| formula | symmetry | method | result |
|---|---|---|---|
| Cs3AgSe2 | R-3c, No. 167 | HSE | computed min. direct gap 2.78 eV; computed electronic band gap Eg with SOC included 2.70 eV |
| LiSr2InBr6 | R3, No. 146 | HSE | computed min. direct gap 4.04 eV; computed electronic band gap Eg with SOC included 3.98 eV |
| La6Zn5Sb | Cmmm | r²SCAN | average Bader charge of La 1.17 e; average Bader charge of Zn -1.08 e; average Bader charge of Sb -1.64 e |
| Tl2(HF2)F | Immm | r2SCAN+rVV10 | EFG tensor eigenvalue Vzz for H 0.78 ×10²¹ V/m²; asymmetry parameter of the electric field gradient at H 0.01; magnitude of the H quadrupole coupling constant 0.054 MHz; highest H NQR frequency 0.041 MHz |
| CaScB12 | P4/mmm | r²SCAN | scandium 3d occupation number per atom 1.5; mean energy of the filled scandium 3d states measured from the Fermi level -2.82 eV; boron 2p occupation number per atom 2.5; mean energy of the filled boron 2p states measured from the Fermi level -5.51 eV |
| Ca2Zn3Ga4Al | P-4m2, No. 115 | r²SCAN | interband imaginary permittivity ε″ at 0.5 eV 31; interband imaginary permittivity ε″ at 0.75 eV 24; interband imaginary permittivity ε″ at 1 eV 17; interband imaginary permittivity ε″ at 1.25 eV 14; interband imaginary permittivity ε″ at 1.5 eV 18; interband imaginary permittivity ε″ at 2 eV 26 |
| Sc3PdPtIn3 | P-6 | r²SCAN | interband imaginary permittivity ε″ at 0.5 eV 51; interband imaginary permittivity ε″ at 0.75 eV 34; interband imaginary permittivity ε″ at 1 eV 43; interband imaginary permittivity ε″ at 1.25 eV 39; interband imaginary permittivity ε″ at 1.5 eV 29; interband imaginary permittivity ε″ at 2 eV 17 |
| V4C3 | Cmmm, No. 65 | r²SCAN | mean imaginary part of the interband dielectric function from 800 to 2500 nm 37 |
| Ga2Al | P4/mmm, No. 123 | r²SCAN | interband imaginary permittivity ε″ at 0.5 eV 57; interband imaginary permittivity ε″ at 0.75 eV 52; interband imaginary permittivity ε″ at 1 eV 39; interband imaginary permittivity ε″ at 1.25 eV 46; interband imaginary permittivity ε″ at 1.5 eV 29; interband imaginary permittivity ε″ at 2 eV 17 |
| Cs2ThCl6 | P-3m1, No. 164 | r2SCAN+rVV10 shifted to the HSE06 gap | direct absorption onset at α = 1 μm⁻¹ 6.53 eV; computed absorption edge offset above Eg 0.19 eV; direct absorption onset at α = 10 μm⁻¹ 6.58 eV; α at 589 nm (direct transitions only) 0.00 per μm; limiting efficiency of a 0.5-micrometre-thick solar cell based on the direct absorption spectrum 0.0 % |
| Li4BiCuO6 | C2 | r2SCAN shifted to the HSE06 gap | direct absorption onset at α = 1 μm⁻¹ 2.97 eV; computed absorption edge offset above Eg 0.05 eV; direct absorption onset at α = 10 μm⁻¹ 3.10 eV; α at 589 nm (direct transitions only) 0.00 per μm; limiting efficiency of a 0.5-micrometre-thick solar cell based on the direct absorption spectrum 4.6 % |
| BaYPd8B2 | P6/mmm | r²SCAN | EFG tensor eigenvalue Vzz for B -0.71 ×10²¹ V/m²; asymmetry parameter of the electric field gradient at B 0.00; magnitude of the B quadrupole coupling constant 0.692 MHz; highest B NQR frequency 0.346 MHz |